First-principles data

RPBE on r²SCAN geometries gives one impact of a neutral 50 eV Ar atom on bare Si(100), with buckled dimers (p(2×2)) (incident at 30° from the normal, on a line that passes 0.40 Å from Si 0.7 Å below the top and 1.33 Å from Si 1.4 Å below the top, slab at 0 K, at the moment of the greatest force on the projectile) (remark: not checked against measurements; one trajectory, not a mean) a potential energy with respect to the substrate at rest and the projectile at infinite separation of 21.21 eV.
RPBE on r²SCAN geometries gives one impact of a neutral 25 eV Ar atom on clean (111)-oriented copper surface (incident along the normal, on a line that passes 0.71 Å from Cu at the top and 1.90 Å from Cu at the top, slab at 0 K, at the moment of the greatest force on the projectile) (remark: not checked against measurements; one trajectory, not a mean) a potential energy with respect to the substrate at rest and the projectile at infinite separation of 14.94 eV.
r²SCAN+rVV10 on r²SCAN geometries predicts that one impact of a neutral 25 eV Ar atom on fluorinated monoclinic HfO2(-111) at a coverage of 18.3 F nm⁻² (incident along the normal, aimed at a point 0.1 Å from the highest Hf atom, on a line that passes 0.54 Å from F 1.8 Å above the top and 0.10 Å from Hf at the top, slab at 0 K, at the moment of the greatest force on the projectile) (remark: not checked against measurements; one trajectory, not a mean) has a potential energy with respect to the substrate at rest and the projectile at infinite separation of 8.95 eV.
PBEsol on r²SCAN geometries predicts that one impact of a neutral 48 eV Ar atom on (0001) surface of graphite (incident along the normal, on a line that passes 0.08 Å from C at the top and 1.36 Å from C at the top, slab at 0 K, at the moment of the greatest force on the projectile) (remark: not checked against measurements; one trajectory, not a mean) has a potential energy with respect to the substrate at rest and the projectile at infinite separation of 20.75 eV.